DFT results

compound, system, theory, remark, result
"Mo(110), with half a layer of O in threefold hollows (2×1)", surface Mo atom (bonded to O and 10 Mo; 1.2 Å below the surface's top heavy atom; one of 8 alike), r2SCAN on r2SCAN+rVV10 geometries, -, Bader atomic charge q(Mo) in the electronic ground state 0.37 e; q_Bader(Mo) with the core hole (hole charge included) -0.07 e
"strained Si0.5Ge0.5(001)-(2×1):H, lattice-matched in plane to Si (−2.0%), with the reaction site excluded from the H coverage", "reaction SiHCl3(g) → SiHCl2* + Cl* (dissociative adsorption; SiHCl2 goes to the Ge atom and Cl to the Si atom) at the two atoms of one dimer (bare Si and bare Ge), periodic surface cell, 2.36 nm²", transition-state theory on HSE06-D3(BJ)//r2SCAN+rVV10 with a ωB97M-V cluster correction, r2SCAN+rVV10 missed its lab check on barriers; a barrierless path may exist; one random arrangement of the alloy, "base-10 logarithm of the per-site rate (s⁻¹, per free site) of barrier crossing from the gas at 1 Torr and 400 °C 1.8; base-10 logarithm of the per-site rate (s⁻¹, per free site) of barrier crossing from the gas at 1 Torr and 600 °C 1.7; base-10 logarithm of the per-site rate (s⁻¹, per free site) of barrier crossing from the gas at 1 Torr and 800 °C 1.7; base-10 logarithm of the per-site rate (s⁻¹, per free site) of barrier crossing from the gas at 1 Torr and 1000 °C 1.7; log₁₀ of the first-order rate constant for reaction from the adsorbed state, in s⁻¹, at 400 °C 8.8; log₁₀ of the first-order rate constant for reaction from the adsorbed state, in s⁻¹, at 600 °C 9.4"